First-principles data

Crystal & Space group & System & Functional & Remark & Result \\
\hline
monoclinic HfO2 & P21/c & S on O's site next to Ti on Hf's site, charge +2, on the O site with 3 Hf at 2.04 to 2.14 Å, atom: S with 1 O at 1.68 Å, 1 Ti at 2.33 Å and 5 Hf at 2.71 to 3.33 Å, part of the defect & r2SCAN ΔSCF & such values missed their lab check, which had only other elements & S 2p core-level binding energy shift relative to substitutional S on the O site in charge state 0 3.07 eV; initial-state S 2p binding-energy shift with respect to the S_O defect with charge 0 3.18 eV; final-state relaxation contribution to the S 2p BE shift (reference: S on the O sublattice at charge 0) -0.11 eV \\
zinc-blende ZnS & F$\bar{4}$3m & zinc-site germanium, charge 0, atom: S with 3 Zn at 2.31 to 2.32 Å and 1 Ge at 2.57 Å, 2.6 Å from the defect & HSE06 ΔSCF on r2SCAN geometries & such values missed their lab check, which had only other elements & S 2p core-level shift (CLS) referenced to the ideal bulk crystal -0.41 eV \\
AlN (aluminum nitride) & - & sulfur–sulfur defect pair (S$_\text{N}$–S$_\text{N}$), charge 0, atom: S with 4 Al at 2.20 to 2.42 Å, part of the defect & HSE06 ΔSCF on r2SCAN geometries & such values missed their lab check, which had only other elements & S 2p core-level binding energy shift relative to substitutional S on the N site in charge state +1 -0.78 eV \\
InP (indium phosphide) & - & magnesium–sulfur defect pair (Mg$_\text{In}$–S$_\text{P}$), charge 0, atom: S with 1 Mg at 2.53 Å and 3 In at 2.62 Å, part of the defect & r2SCAN ΔSCF & such values missed their lab check, which had only other elements; one k-point can split like atoms by about 0.3 eV & S 2p core-level binding energy shift relative to substitutional S on the P site in charge state +1 -0.32 eV; initial-state S 2p binding-energy shift with respect to the S_P defect with charge +1 -0.46 eV; final-state relaxation contribution to the S 2p BE shift (reference: S on the P sublattice at charge +1) 0.14 eV \\